{"compound": "Ru(0001) (clean) vs. a-SiO2 (4.1 OH nm⁻²)", "system": "initial uptake of bis(2,4-dimethylpentadienyl)ruthenium after the inhibitor (dimethylamino)trimethylsilane (100 Pa; a layer with a one-molecule gap in each cell wherever it stays), precursor partial pressure 10 Pa", "method": "transition-state theory on optB88-vdW//r2SCAN+rVV10 (no better than guessing on published processes)", "remark": "r2SCAN+rVV10 missed its lab check on sticking probabilities; first steps on ideal surfaces, not a film's selectivity; one patch of a glass that a learned potential made; the slab has a lower form; this approach missed its lab check on selectivity; uptake on Ru(0001) may be too high; uptake on SiO2 may be too high", "log10 of the ratio of the uptake rate on Ru(0001) to that on SiO2 at 150 °C": 9.2, "log10 of the ratio of the uptake rate on Ru(0001) to that on SiO2 at 250 °C": 8.4}